First-principles data

Crystal	Symmetry	Functional	Result
Fe5Zn3	Cmmm	DFT (r2SCAN)	atomic volume 12.3 Å³ per atom
rhombohedral BaSb$_2$B$_2$O$_7$	R32	DFT (r2SCAN)	ratio of bulk modulus to shear modulus 2.29; longitudinal wave speed c$_L$ 5.03 km s⁻¹; S-wave velocity V$_S$ 2.64 km s⁻¹; mean sound velocity v$_m$ 2.96 km s⁻¹; T$_D$ 367 K; minimal lattice thermal conductivity (k$_{min}$) 1.0 W m⁻¹ K⁻¹
orthorhombic TiFePd$_4$	Cmmm	DFT (r2SCAN)	bulk modulus 172 GPa
NiRe2O8·4H2O	P-1	r2SCAN+U+rVV10	μ$_{0M}$ 0.094 T
BaCaZrSnO6	F-43m	DFT (r2SCAN)	energy spacing of the two uppermost valence bands 0.00 eV
rhombohedral SrTh(CN$_2$)$_3$	R3	DFT (r2SCAN)	atomic volume 18.9 Å³ per atom
orthorhombic Ag$_3$NbTe$_2$S$_2$	Cmm2	r2SCAN+rVV10	hole effective mass along the a axis 0.38 m₀; m*$_h$,∥c 0.67 m₀; b-axis hole effective mass 0.85 m₀
rhombohedral potassium hexafluoroiridate(V) (KIrF$_6$)	R$\bar{3}$	DFT (r2SCAN)	ratio of bulk modulus to shear modulus 2.01; longitudinal wave speed c$_L$ 2.61 km s⁻¹; S-wave velocity V$_S$ 1.43 km s⁻¹; mean sound velocity v$_m$ 1.59 km s⁻¹; T$_D$ 194 K; minimal lattice thermal conductivity (k$_{min}$) 0.51 W m⁻¹ K⁻¹